First-principles data

According to HSE06-D3//r2SCAN+rVV10, CH4/Si(100)-(2×1)-H (one H bonded to each dimer atom) (not dissociated, surface concentration 0.85E14 cm-2) (remark: not checked against measurements) has an adsorption energy, negative when adsorption is favourable of -0.16 eV.

According to rev-vdW-DF2, Mo((CH3)3CN)2(N(CH3)2)2 adsorbed on Mo(110) precovered with 24.0 B per nm² (cell cross-section 1.75 nm^2) (remark: this method missed its lab check on clean surfaces; the search may have missed a lower arrangement of the layer) has a surface binding energy of the adsorbate, E_b (negative if bound) of -3.93 eV.

According to RPBE-D3//r2SCAN+rVV10, aniline adsorbed on a free monolayer of MoS2 (not dissociated, surface concentration 0.72E14 cm-2) (remark: not checked against measurements) has an adsorption energy, negative when adsorption is favourable of -0.68 eV.

According to RPBE, H2 on clean NiSi(010) (Pnma setting, b the shortest axis) (not dissociated, surface concentration 0.89E14 cm-2) (remark: not checked against measurements; the thin slab distorts; the surface is metastable, as it has a lower form) has an adsorption energy, negative when adsorption is favourable of -0.03 eV.

According to vdW-DF2, SiF4 adsorbed on bare Ir(111) (coverage 0.98 per nm², intact) (remark: the same calculation in r2SCAN+rVV10 missed its lab check) has an adsorption energy, negative when adsorption is favourable of -0.23 eV.

According to RPBE-D3//r2SCAN+rVV10, CoCp2 adsorbed on amorphous SiO2 with 4.1 OH per nm² (not dissociated, surface concentration 0.69E14 cm-2) (remark: the same calculation in r2SCAN+rVV10 missed its lab check; one small patch, and a learned potential made the glass; the surface is metastable, as it has a lower form) has an adsorption energy, negative when adsorption is favourable of -0.88 eV.

At the rev-vdW-DF2//r2SCAN+rVV10 level, MeOH adsorbed on β-Si3N4(0001) with 6.0 OH and 6.0 NH per nm² (not dissociated, surface concentration 0.67E14 cm-2) (remark: not checked against measurements; the surface is metastable, as it has a lower form) shows an adsorption energy, negative when adsorption is favourable of -0.67 eV.

At the rev-vdW-DF2//r2SCAN+rVV10 level, AlEt3 adsorbed on hydroxylated monoclinic ZrO2(-111), with 4.5 bridging OH per nm² (coverage 0.75 per nm², intact) (remark: not checked against measurements; counts from the monomer, though the vapour can be largely dimers; a bond of the surface opens) shows an adsorption energy, negative when adsorption is favourable of -1.86 eV.

According to rev-vdW-DF2, SiH2F2(ads) on TiSi2(021) (C49 structure, Si termination, a < c < b) (remark: this method missed its lab check; some starts fell apart, so it may be short-lived) has a surface binding energy of the adsorbate, E_b (negative if bound) of -0.22 eV and a formation energy taking HF(g), SiH4(g) and H2(g) as reference states of -2.70 eV.

According to RPA+rSE@PBEsol//r2SCAN+rVV10, RuCp2 adsorbed on hydroxylated monoclinic HfO2(-111), with 2.3 terminal OH and 2.3 bridging OH per nm² (not dissociated, surface concentration 0.76E14 cm-2) (remark: not checked against measurements) has an adsorption energy, negative when adsorption is favourable of -0.78 eV.

According to optB88-vdW//rev-vdW-DF2, SiF2I2 adsorbate on the silicon-terminated (112) face of tetragonal-phase WSi2 (remark: the same calculation in rev-vdW-DF2 missed its lab check) has a surface binding energy of the adsorbate, E_b (negative if bound) of -0.66 eV and a formation energy with HF(g), SiH4(g), HI(g) and H2(g) as reference species of -4.56 eV.

At the r2SCAN+rVV10 level, Hf(NMe2)4 adsorbed on bare RuO2(110) (not dissociated, surface concentration 0.85E14 cm-2) (remark: this method missed its lab check; partly dissociated, with a bond stretched by over 18%; the slab's magnetism is unchecked; the slab's magnetism is probably much exaggerated; at best metastable, as a reacted form is lower in r2SCAN+rVV10) shows an adsorption energy, negative when adsorption is favourable of -4.80 eV.